Calculated properties

the aqueous cleavage of the Si-F bond of Si(OH)3-F by acid hydrolysis with H3O⁺, 4 further explicit waters, etchant at 1 mol/L, associative path
functional: ωB97M-V/SMD//B3LYP-D4
remark: this method missed its lab check; probably too high, as the hydronium must stay beside the bond
ΔE_el(separated reactants → reactant complex): -48.5 kJ/mol
electronic energy of the first transition state (Si-O bond formation) relative to the separated reactants: -13.6 kJ/mol
relative electronic energy of the adduct intermediate (separated reactants set to zero): -32.3 kJ/mol
electronic energy of TS2 (Si–F bond cleavage and 3 H transfers) relative to separated reactants: 23.7 kJ/mol
electronic energy of the product complex relative to the isolated reactants: -9.8 kJ/mol

aqueous cleavage of the Ge-H bond of Ge(GeH3)3-H (a cluster model of germanium) by HF with H3O⁺, microsolvated by 3 additional H2O, c(preassociated etchant) = 1 mol/L, direct path without an adduct
functional: ωB97M-V/SMD//B3LYP-D4
remark: this method missed its lab check
ΔE_el(separated reactants → reactant complex): -28.4 kJ/mol
apparent electronic barrier ΔE‡ from the separated reactants, Ge-F forms, Ge-H breaks and 3 H transfers: 78.4 kJ/mol
electronic energy of the product complex relative to the isolated reactants: -29.3 kJ/mol

Si(CH3)(OH)2–OSi(OH)3 + H2PO4⁻(aq) (Si–O cleavage, low-k SiCOH cluster model), 3 additional explicit H₂O, etchant at 1 mol L⁻¹, associative reaction path
functional: ωB97M-V/SMD//B3LYP-D4
remark: this method missed its lab check
ΔE_el(separated reactants → reactant complex): -88.4 kJ/mol
electronic energy of the first transition state (Si-O bond formation) relative to the separated reactants: -29.3 kJ/mol
relative electronic energy of the adduct intermediate (separated reactants set to zero): -34.4 kJ/mol
electronic energy ΔE_el of the second TS (H transfer with rupture of the Si–O bond) referenced to the infinitely separated reactants: 0.8 kJ/mol
electronic energy of the product complex relative to the isolated reactants: -73.7 kJ/mol

aqueous Si-O bond scission in Si(NH2)3-OSiH3, a silicon oxynitride cluster, by HF in the presence of H3PO4, 1 M pre-complexed etchant, +3 explicit H2O, associative route
functional: ωB97M-V/SMD//B3LYP-D4
remark: this method missed its lab check
ΔE_el(separated reactants → reactant complex): -69.0 kJ/mol
electronic energy ΔE of transition state 1 (hydrogen transfer and Si–F bond formation) referenced to the free reactants: -66.9 kJ/mol
electronic energy of the first intermediate (adduct) relative to the separated reactants: -133.0 kJ/mol
electronic energy of the second transition state (hydrogen transfer) with respect to the isolated reactants: -131.7 kJ/mol
electronic energy of the second intermediate (adduct) relative to the isolated reactants: -169.8 kJ/mol
electronic energy of the hydrogen-transfer transition state (TS3) referenced to the infinitely separated reactants: -147.5 kJ/mol

Ge wet-etch step modeled by Ge-Ge cleavage of the GeH2(GeH3)-GeH3 cluster with HF in water, cluster-continuum, 1 added explicit waters, etchant at 1 M, direct pathway without adduct intermediate
functional: ωB97M-V/SMD//B3LYP-D4
remark: this method missed its lab check
ΔE_el(separated reactants → reactant complex): -14.3 kJ/mol
electronic energy of the transition state relative to the separated reactants (Ge-F forms, Ge-Ge breaks and H transfer): 171.3 kJ/mol
electronic energy of the product complex relative to the isolated reactants: -7.5 kJ/mol

F⁻-induced scission of the Ti–O bond of TiF3-OSi(OH)3 (a model cluster for Ti silicate) in water, plus 3 explicit H2O, etchant conc. 1 M, route beginning with attachment of the incoming group to the metal
functional: ωB97M-V/SMD//B3LYP-D4
remark: this method missed its lab check; includes the metal's uptake of water; the metal may hold too few waters; forms with a further bridge, which can be much lower, were left out
ΔE_el(separated reactants → reactant complex): -146.2 kJ/mol
electronic energy of TS1 (Ti–F bond formation and 2 H transfers) relative to the separated reactants: -95.6 kJ/mol
ΔE_elec (separated reactants → INT, bond intact, new metal-bound group other than H2O): -138.5 kJ/mol
electronic energy of the product complex relative to the isolated reactants: -142.4 kJ/mol

F⁻ attack cleaving the Si-O bond of Si(CH2Cl)(CH3)2-OSiH3, a cluster model of a silylated oxide or low-k film, in water, 3 additional explicit H₂O, etchant at 1 mol L⁻¹, associative reaction path
functional: ωB97M-V/SMD//B3LYP-D4
remark: this method missed its lab check
ΔE_el(separated reactants → reactant complex): -29.0 kJ/mol
electronic energy of the first transition state (Si-F bond formation) relative to the separated reactants: 9.7 kJ/mol
relative electronic energy of the adduct intermediate (separated reactants set to zero): -8.0 kJ/mol
electronic energy of TS2 (Si-O bond cleavage) relative to the separated reactants: 4.9 kJ/mol
electronic energy of the product complex relative to the isolated reactants: 2.6 kJ/mol

H2O2-induced Si–Ge bond oxidation with F⁻ participation in aqueous medium for a cluster mimicking SiGe (SiH(GeH3)(OH)-GeH3), multi-step oxidation pathway, 3 extra explicit waters, 1 mol L⁻¹ pre-associated etchant
functional: ωB97M-V/SMD//B3LYP-D4
remark: this method missed its lab check
ΔE_el(separated reactants → reactant complex): -45.3 kJ/mol
electronic energy ΔE of transition state 1 (hydrogen transfer and Si–O bond formation) referenced to the free reactants: 5.6 kJ/mol
relative electronic energy of the adduct intermediate (separated reactants set to zero): -4.5 kJ/mol
electronic energy of the second transition state relative to the separated reactants (Ge-O forms, Si-Ge breaks, O-O breaks and 2 H transfers): 17.5 kJ/mol
electronic energy of the product complex relative to the isolated reactants: -498.0 kJ/mol

aqueous-phase reaction of H2O with GeH2(GeH3)-GeH3 (Ge cluster model) that breaks the Ge-Ge bond, 4 additional explicit water molecules, pure water, direct pathway without an adduct
functional: ωB97M-V/SMD//B3LYP-D4
remark: this method missed its lab check
ΔE_el(separated reactants → reactant complex): -29.8 kJ/mol
electronic energy of the first transition state relative to the separated reactants (Ge-O forms, Ge-Ge breaks and 2 H transfers): 124.0 kJ/mol
ΔE_elec of the intermediate (bond ruptured, new substituent on the central atom) relative to infinitely separated reactants: 116.4 kJ/mol
electronic energy of the second transition state (hydrogen transfer) with respect to the isolated reactants: 118.9 kJ/mol
electronic energy of the product complex relative to the isolated reactants: -2.3 kJ/mol

the aqueous cleavage of the Si-Ge bond of SiH2(GeH3)-GeH3 (a cluster model of SiGe) by water, no further explicit waters, etchant at 1 mol/L, direct path with no adduct
functional: ωB97M-V/SMD//B3LYP-D4
remark: this method missed its lab check
ΔE_el(separated reactants → reactant complex): -10.4 kJ/mol
ΔE_elec of the TS relative to the reactant asymptote, Si-O forms, Si-Ge breaks, one H transfers: 132.9 kJ/mol
electronic energy of the product complex relative to the isolated reactants: -55.3 kJ/mol

the aqueous cleavage of the Si-H bond of SiH(SiH3)2-H (a cluster model of silicon) by HF, 4 further explicit waters, etchant at 1 mol/L, associative path
functional: ωB97M-V/SMD//B3LYP-D4
remark: this method missed its lab check
ΔE_el(separated reactants → reactant complex): -21.5 kJ/mol
relative electronic energy of the adduct intermediate (separated reactants set to zero): 22.1 kJ/mol
electronic energy of the second transition state relative to the separated reactants (Si-H breaks and 2 H transfers): 41.1 kJ/mol
electronic energy of the product complex relative to the isolated reactants: -67.8 kJ/mol

aqueous OH⁻ attack on the Si-H bond of Si(SiH3)(OH)2-H, a cluster model of silicon, in the presence of N(CH3)4⁺, 1 M pre-complexed etchant, +3 explicit H2O, associative route
functional: ωB97M-V/SMD//B3LYP-D4
remark: this method missed its lab check
ΔE_el(separated reactants → reactant complex): -85.8 kJ/mol
relative electronic energy of the adduct intermediate (separated reactants set to zero): -71.3 kJ/mol
relative electronic energy of TS2 (Si–H scission with H transfer, separated reactants = 0): -38.2 kJ/mol
electronic energy of the product complex relative to the isolated reactants: -148.8 kJ/mol

water-induced Si–O bond scission of Si(OH)3-OH in aqueous medium, associative pathway in pure water, 4 extra explicit H2O
functional: ωB97M-V/SMD//B3LYP-D4
remark: this method missed its lab check
ΔE_el(separated reactants → reactant complex): -53.0 kJ/mol
electronic energy ΔE of transition state 1 (hydrogen transfer and Si–O bond formation) referenced to the free reactants: 16.6 kJ/mol
electronic energy of the first intermediate (adduct) relative to the separated reactants: 14.7 kJ/mol
second-step (2 H transfers) transition-state electronic energy relative to the reactants at infinite separation: 23.3 kJ/mol
electronic energy of the second intermediate (adduct) relative to the isolated reactants: -10.7 kJ/mol
electronic energy of the third transition state (Si–O bond breaking) with respect to the separated reactants: -6.3 kJ/mol

H3PO4-mediated splitting of the Sn–O bond in the SnF3-OSi(OH)3 cluster model of tin silicate in aqueous media, plus 3 explicit H2O, etchant conc. 1 M, route beginning with attachment of the incoming group to the metal
functional: ωB97M-V/SMD//B3LYP-D4
remark: this method missed its lab check; includes the metal's uptake of water; the metal may hold too few waters; forms with a further bridge, which can be much lower, were left out
ΔE_el(separated reactants → reactant complex): -197.8 kJ/mol
electronic energy of the first transition state (Sn-O bond formation) relative to the separated reactants: -154.2 kJ/mol
electronic energy ΔE of intermediate 1 (bond unbroken, new ligand other than H₂O on the metal centre) with respect to the free reactants: -213.9 kJ/mol
electronic energy of the second transition state (hydrogen transfer) with respect to the isolated reactants: -192.7 kJ/mol
E_el(INT2) − E_el(separated reactants) with the bond intact and a new non-H2O ligand on the metal: -199.6 kJ/mol
electronic energy of the third transition state (Sn–O bond breaking) with respect to the separated reactants: -161.2 kJ/mol

cleavage of the Ge–O bond by H3PO4 in water for the Ge(OH)3-OGe(OH)3 cluster model of GeO2, 6 additional explicit H₂O, etchant at 1 mol L⁻¹, associative reaction path
functional: ωB97M-V/SMD//B3LYP-D4
remark: this method missed its lab check
ΔE_el(separated reactants → reactant complex): -75.7 kJ/mol
electronic energy of the first transition state (Ge-O bond formation) relative to the separated reactants: -50.4 kJ/mol
electronic energy of the first intermediate (adduct) relative to the separated reactants: -58.3 kJ/mol
electronic energy of the second transition state (hydrogen transfer) with respect to the isolated reactants: -54.2 kJ/mol
electronic energy of the second intermediate (adduct) relative to the isolated reactants: -61.7 kJ/mol
electronic energy of the product complex relative to the isolated reactants: -79.1 kJ/mol

HF2⁻-induced Ge–Ge cleavage of Ge(GeH3)(OH)2-GeH3 in water (cluster model for Ge), with 1 more explicit water and 1 M etchant, adduct-forming associative path
functional: ωB97M-V/SMD//B3LYP-D4
remark: this method missed its lab check; with so few waters the separated reactants lie too high, so the etchant seems too reactive
ΔE_el(separated reactants → reactant complex): -40.3 kJ/mol
electronic energy of the first transition state (Ge-F bond formation) relative to the separated reactants: -1.9 kJ/mol
electronic energy of the first intermediate (adduct) relative to the separated reactants: -20.4 kJ/mol
ΔE_el(TS2, Ge–Ge cleavage) vs. separated reactants: 53.6 kJ/mol
E_el(INT2, bond cleaved, new group on the center) − E_el(separated reactants): 55.1 kJ/mol
ΔE(TS3) vs. separated reactants (2 H transfers): 78.3 kJ/mol

aqueous cleavage of the Si-O bond of SiH2(SiH3)-OH (a cluster model of silicon) by OH⁻, 3 additional explicit H₂O, etchant at 1 mol L⁻¹, associative reaction path
functional: ωB97M-V/SMD//B3LYP-D4
remark: this method missed its lab check
ΔE_el(separated reactants → reactant complex): -76.4 kJ/mol
electronic energy of the first transition state (Si-O bond formation) relative to the separated reactants: -31.8 kJ/mol
relative electronic energy of the adduct intermediate (separated reactants set to zero): -62.1 kJ/mol
electronic energy of TS2 (Si-O bond cleavage) relative to the separated reactants: -34.1 kJ/mol
electronic energy of the product complex relative to the isolated reactants: -73.8 kJ/mol

the aqueous oxidation of the Si-C bond of Si(OSiH3)2(OH)-CH3 (a cluster model of a low-k organosilicate) by H2O2, 3 further explicit waters, etchant at 1 mol/L, multistep oxidation
functional: ωB97M-V/SMD//B3LYP-D4
remark: this method missed its lab check
ΔE_el(separated reactants → reactant complex): -37.0 kJ/mol
electronic energy of TS1 (Si–O bond formation and 2 H transfers) relative to the separated reactants: 40.6 kJ/mol
relative electronic energy of the adduct intermediate (separated reactants set to zero): 33.1 kJ/mol
electronic energy of the product complex relative to the isolated reactants: -376.8 kJ/mol

the aqueous oxidation of the Ge-Ge bond of GeH2(GeH3)-GeH3 (a cluster model of germanium) by H2O2, 4 further explicit waters, etchant at 1 mol/L, one-step oxidation
functional: ωB97M-V/SMD//B3LYP-D4
remark: this method missed its lab check
ΔE_el(separated reactants → reactant complex): -27.0 kJ/mol
electronic energy of the transition state relative to the separated reactants (2 Ge-O bonds form, Ge-Ge breaks and O-O breaks): 115.7 kJ/mol
electronic energy of the product complex relative to the isolated reactants: -381.8 kJ/mol

aqueous Ge–Si oxidation reaction between H2O2 and the GeH2(SiH3)–SiH3 molecular cluster model of SiGe, 6 additional explicit water molecules, 1 M etchant, stepwise oxidation
functional: ωB97M-V/SMD//B3LYP-D4
remark: this method missed its lab check
ΔE_el(separated reactants → reactant complex): -22.6 kJ/mol
electronic energy of the first transition state (Si-O bond formation) relative to the separated reactants: 40.7 kJ/mol
electronic energy of the first intermediate relative to the separated reactants (with the bond whole): 33.4 kJ/mol
electronic energy of TS2 (Ge-Si bond cleavage) relative to the separated reactants: 69.4 kJ/mol
electronic energy of the second intermediate relative to the separated reactants (with the bond broken and nothing in its place): 47.7 kJ/mol
electronic energy of the third transition state relative to the separated reactants (Ge-O forms, O-O breaks and H transfer): 73.4 kJ/mol

cleavage of the boron–nitrogen bond of B(NH2)(OH)-NHB(NH2)2, a cluster model of BN, by water in aqueous solution, associative pathway in pure water, 3 extra explicit H2O
functional: ωB97M-V/SMD//B3LYP-D4
remark: this method missed its lab check
ΔE_el(separated reactants → reactant complex): -43.2 kJ/mol
electronic energy of the first transition state (B-O bond formation) relative to the separated reactants: 21.2 kJ/mol
electronic energy of the first intermediate (adduct) relative to the separated reactants: 18.4 kJ/mol
second-step (3 H transfers) transition-state electronic energy relative to the reactants at infinite separation: 33.8 kJ/mol
electronic energy of the second intermediate (adduct) relative to the isolated reactants: -53.3 kJ/mol
electronic energy of the hydrogen-transfer transition state (TS3) referenced to the infinitely separated reactants: -11.5 kJ/mol

Sc-N bond cleavage of ScF2(H2O)-NHSc(OH)2(H2O) by aqueous H2O2 on a path conserving the O-O bond of H2O2, with ScF2(H2O)-NHSc(OH)2(H2O) a cluster model of ScN, plus 3 explicit H2O, etchant conc. 1 M, route beginning with attachment of the incoming group to the metal
functional: ωB97M-V/SMD//B3LYP-D4
remark: this method missed its lab check; includes the metal's uptake of water; the metal may hold too few waters; forms with a further bridge, which can be much lower, were left out
ΔE_el(separated reactants → reactant complex): -160.1 kJ/mol
electronic energy ΔE of transition state 1 (hydrogen transfer and Sc–O bond formation) referenced to the free reactants: -128.7 kJ/mol
ΔE_elec (separated reactants → INT, bond intact, new metal-bound group other than H2O): -171.0 kJ/mol
electronic energy ΔE_el of the second TS (H transfer with rupture of the Sc–N bond) referenced to the infinitely separated reactants: -112.6 kJ/mol
electronic energy of the product complex relative to the isolated reactants: -218.6 kJ/mol

the aqueous oxidation of the Ge-H bond of Ge(SiH3)2(OH)-H (a cluster model of SiGe) by HO2⁻, 3 further explicit waters, etchant at 1 mol/L, one-step oxidation
functional: ωB97M-V/SMD//B3LYP-D4
remark: this method missed its lab check
ΔE_el(separated reactants → reactant complex): -30.2 kJ/mol
electronic energy of the product complex relative to the isolated reactants: -420.1 kJ/mol

aqueous cleavage of the Si-O bond of SiF-O at a corner of the cube Si8O12, whose other corners bear H (a cluster model of SiO2) by acid hydrolysis with H3O⁺, 3 additional explicit H₂O, etchant at 1 mol L⁻¹, associative reaction path
functional: ωB97M-V/SMD//B3LYP-D4
remark: this method missed its lab check; probably too high, as the hydronium must stay beside the bond
ΔE_el(separated reactants → reactant complex): -22.2 kJ/mol
electronic energy of the first transition state (Si-O bond formation) relative to the separated reactants: 29.8 kJ/mol
relative electronic energy of the adduct intermediate (separated reactants set to zero): 24.9 kJ/mol
electronic energy of TS2 (Si–O bond cleavage and 2 H transfers) relative to separated reactants: 41.6 kJ/mol
electronic energy of the product complex relative to the isolated reactants: -17.5 kJ/mol